DFT results

r2SCAN predicts that a random solid solution of Ti₀.₂₅Sn₀.₇₅S₂ (space group Fd-3m) has a ΔE_mix of 34.1 meV/atom, an alloy interaction parameter of 0.545 eV per shared site, a density ρ of 4.00 g/cm3 and a departure of the cell volume from Vegard's law (positive if larger) of 0.9 %.
r²SCAN+rVV10 predicts that a random solid solution of Hf(S₀.₈₈₉Se₀.₁₁₁)₂ (space group P-3m1) has a ΔE_mix of 1.3 meV/atom, an alloy interaction parameter of 0.019 eV per shared site, a density ρ of 6.16 g/cm3 and a departure of the cell volume from Vegard's law (positive if larger) of 0.3 %.
r2SCAN gives the (001) surface of YMn2Si2 (space group I4/mmm) (ending in half a plane of Y over Si) an electron work function of 2.88 eV.
r²SCAN with HSE06 band edges gives a native sulfur interstitial in Bi₃In₅S₁₂ (space group C2/m) (remark: further charges may be stable) an unpaired electron count at charge +5 of 1, an unpaired electron count at charge +4 of 0.00, an unpaired electron count at charge +2 of 0.00, an unpaired electron count at charge 0 of 0.00 and an unpaired electron count at charge -2 of 0.00.
r2SCAN gives zinc interstitial migration in disilicon dinitride oxide (orthorhombic, q=0) (remark: this method missed its lab check) an activation energy for migration along [0 0 1] of 0.47 eV.
HSE06 predicts that Hf vacancy in Sr2Hf3O8 (space group C2/m) (site 4h at 0 0.26 0.5) has an acceptor ionization energy (−1/0) of 1.63 eV, a charge-state transition level (−1/0) under the CBM of 4.32 eV, a charge-state transition level (−2/−1) referenced to the VBM of 2.23 eV, a charge-state transition level (−2/−1) under the CBM of 3.72 eV, a charge-state transition level (−4/−2) referenced to the VBM of 2.50 eV and a charge-state transition level (−4/−2) under the CBM of 3.45 eV.
r2SCAN predicts that the (100) surface of LaPt3Ga4 (space group P4/mmm) (ending in Pt2Ga2 over LaPtGa2) has an electron work function of 4.70 eV.
PBE0 predicts that carbon incorporated on the oxygen sublattice complexed with sulfur incorporated on the oxygen sublattice in monoclinic hafnium(IV) oxide (remark: C_O–S_O(+6) may not be converged; the host may rearrange around C_O(+6); C_O(+6) may not be converged; a level of C_O–S_O may be missing) has an association energy ((C_O-S_O)⁺⁶ formed from C_O⁺⁶ + S_O⁰, isolated defects minus complex) of 1.70 eV.
r2SCAN predicts that a random solid solution of BiLaO₂Te (space group I4/mmm) has a formation energy of -2.12 eV atom⁻¹.
HSE06 predicts that a random solid solution of GeTeSe (Se content 37.8%) (space group R3m) has a theoretical band gap in the presence of spin-orbit coupling of 0.70 eV, a theoretical direct band gap of 0.89 eV and a theoretical band gap bowing parameter of -0.15 eV.
r²SCAN with HSE06 band edges gives O on P's site in chalcopyrite Ga2AsP (space group I-42d) (in the growth that favours it most) a formation energy E_f of the defect with charge +1 for a Fermi level at the top of the valence band of 1.30 eV, a formation energy E_f of the defect with charge 0 for a Fermi level at the top of the valence band of 2.37 eV and a formation energy E_f of the defect with charge -1 for a Fermi level at the top of the valence band of 3.80 eV.
r2SCAN predicts that a neutral barium monovacancy in BaPd (space group Cmcm) (Ba-rich) has a formation energy before geometry optimization of 3.26 eV and a change in net magnetisation of 0.0 μ_B.